formula	space group	case	method	remark	result
Nb2 O10 Ta1 V1	Cm, #8	-	DFT-r2SCAN	doubtful	hole effective mass (harmonic mean over directions) 2.870 m_e
WMoS3Se	Cm	sheet, 2 layers	PBE+D3(BJ)	-	hole effective mass (harmonic mean over directions) 1.077 m_e
Ge2 O8 Si1 Ti1	Pmmn, #59	-	SCAN	-	hole effective mass (harmonic mean over directions) 1.460 m_e
sulvanite-type copper niobium sulfide	P-43m, #215	-	DFT-PBEsol	-	hole effective mass (harmonic mean over directions) 0.748 m_e
Cd2 S1 Se2 Te1 Zn2	Pmm2, #25	-	GLLB-SC	doubtful	hole effective mass (harmonic mean over directions) 0.490 m_e
ordered CdS0.75Se0.25	P3m1, #156	-	DFT-PBEsol	-	hole effective mass (harmonic mean over directions) 0.278 m_e
InAl3As4	Cc	-	PBE+D3(BJ)	-	hole effective mass (harmonic mean over directions) 0.206 m_e
MgZnAl4Se8	F-43m	-	DFT-PBEsol	-	hole effective mass (harmonic mean over directions) 0.561 m_e; VRH shear modulus G 31.01 GPa; VRH Young's modulus 81.16 GPa; highest phonon frequency at q = 0 for the cell used in the calculation 375.9 cm-1; formation energy referenced to the Fd-3m phases of ZnAl2Se4 and MgAl2Se4 2.624 meV per atom; ν_H 0.309
2H-CdI2	P-3m1	sheet, 1 layer	PBEsol+D3(BJ)	-	hole effective mass (harmonic mean over directions) 0.667 m_e
Sn6SiGeO16	Immm	-	DFT-PBEsol	-	hole effective mass (harmonic mean over directions) 1.513 m_e; VRH shear modulus G 100.6 GPa; VRH Young's modulus 259.4 GPa; highest phonon frequency at q = 0 for the cell used in the calculation 767.7 cm-1; formation energy referenced to the Cmmm phases of Sn3GeO8 and Sn3SiO8 2.306 meV per atom
Pb5 S1 Se2 Te2	R3m, #160	-	DFT-PBEsol	doubtful	hole effective mass (harmonic mean over directions) 0.106 m_e
ordered Al0.5Ga0.5F3	P4/mmm, #123	-	PBE+D3(BJ)	doubtful	hole effective mass (harmonic mean over directions) 3.200 m_e
N4 Si2 Sn1	Pm, #6	-	DFT-PBEsol	doubtful	hole effective mass (harmonic mean over directions) 3.051 m_e
brucite-type CdH2O2	-	ultrathin sheet, 2-layer-thick film	optB88-vdW	doubtful	hole effective mass (harmonic mean over directions) 1.170 m_e
Li1 Mo1 Na1 O6 Zr1	R3, #146	-	revTPSS	doubtful	hole effective mass (harmonic mean over directions) 3.147 m_e
antimony telluride (Sb2Te3)	R-3m, #166	ultrathin sheet, 1-layer slab	DFT-r2SCAN	-	hole effective mass (harmonic mean over directions) 0.209 m_e
Al2 Li1 Na1 O4	C2/m, #12	-	DFT-r2SCAN	doubtful	hole effective mass (harmonic mean over directions) 2.422 m_e
Li1 Na1 Nb1 O6 Ta1	R3, #146	-	DFT-PBE	-	hole effective mass (harmonic mean over directions) 2.983 m_e; VRH shear modulus G 57.05 GPa; VRH Young's modulus 144.5 GPa; elastic stiffness constant C11 188.4 GPa; elastic stiffness constant C12 51.39 GPa; elastic stiffness constant C13 60.62 GPa
Hf2 O2 S1 Te1	P2_1, #4	-	DFT-PBE	-	hole effective mass (harmonic mean over directions) 0.597 m_e
Mo2 S1 Se4 Te3 W2	Pm, #6	-	PBE+D3(BJ)	-	hole effective mass (harmonic mean over directions) 1.163 m_e; formation energy referenced to the Pm phases of WMoS2Se2 and WMoTe2Se2 8.609 meV per atom
O6 Se2 Si1	P2_1/c, #14	-	rSCAN	-	hole effective mass (harmonic mean over directions) 2.485 m_e
ordered Ba0.5Sr0.5F2	Pmn2_1, #31	-	DFT-PBE	doubtful	hole effective mass (harmonic mean over directions) 3.414 m_e
ordered Hf0.5Zr0.5Cl4	P2, #3	-	DFT (LDA)	doubtful	hole effective mass (harmonic mean over directions) 1.845 m_e
La3YAl4O12	Im-3m	-	DFT-PBEsol	doubtful	hole effective mass (harmonic mean over directions) 0.848 m_e
S1 Se1 Te4 Zn6	C222, #21	-	PW91	-	hole effective mass (harmonic mean over directions) 0.196 m_e
Si3Sn2C	P321	-	GLLB-SC	-	hole effective mass (harmonic mean over directions) 0.408 m_e
In1 O6 Y3	Pc, #7	-	DFT-r2SCAN	doubtful	hole effective mass (harmonic mean over directions) 2.472 m_e
Cl6 Cs1 K1 Te1	F-43m, #216	-	revPBE+D3	-	hole effective mass (harmonic mean over directions) 2.295 m_e; VRH shear modulus G 10.07 GPa; VRH Young's modulus 25.61 GPa; highest phonon frequency at q = 0 for the cell used in the calculation 282.2 cm-1
ZnCdSc4O8	R3m	-	DFT-PBE	doubtful	hole effective mass (harmonic mean over directions) 2.138 m_e
BaSrZrTiO6	F-43m	-	DFT (LDA)	doubtful	hole effective mass (harmonic mean over directions) 1.135 m_e
chromium silicon telluride (CrSiTe3)	R-3, #148	ultrathin sheet, 1-layer slab	DFT-r2SCAN	-	hole effective mass (harmonic mean over directions) 0.228 m_e; maximum local spin moment 3.296 Bohr magnetons
MgHgSi2S6	R3	-	DFT-PBEsol	-	hole effective mass (harmonic mean over directions) 0.570 m_e